{"compound": "InGaZnO4 quenched into the amorphous state at 3 K ps⁻¹", "system": "Ga atom (bonded to 4 O at 1.83 to 1.86 Å) (the lower in coupling of 2 such), defect-free, quenched sample 7", "method": "r²SCAN", "remark": "such values missed their lab check; a learned potential made the glass", "quadrupole coupling C_Q of ⁷¹Ga [MHz]": -14.9, "field-gradient asymmetry η": 0.81}
{"compound": "amorphous multicomponent oxide with In, Ga and Zn cations in a mole ratio of 1:3:2", "system": "Ga atom (bonded to 5 O; 2.86 Å from the defect) at interstitial H (charge -1; as H on metal; nearest metals Zn at 1.6 Å, Ga at 2.2 Å, Zn at 2.7 Å, Ga at 2.9 Å and In at 3.0 Å)", "method": "LAK on r2SCAN geometries", "remark": "such values missed their lab check; a learned potential made the glass; usually not the lowest form at this charge", "quadrupole coupling C_Q of ⁷¹Ga [MHz]": -12.0}
{"compound": "amorphous In-Ga-Zn oxide (In:Ga:Zn = 10:1:1)", "system": "Ga atom (bonded to 4 O; 2.90 Å from the defect) at interstitial H (charge +1; as a hydroxyl; nearest metals In at 2.6 Å, In at 2.7 Å, In at 2.7 Å, Ga at 2.9 Å and In at 3.0 Å)", "method": "r²SCAN", "remark": "such values missed their lab check; a learned potential made the glass; the sign means little, as η is near 1", "quadrupole coupling C_Q of ⁷¹Ga [MHz]": 14.8, "field-gradient asymmetry η": 0.99}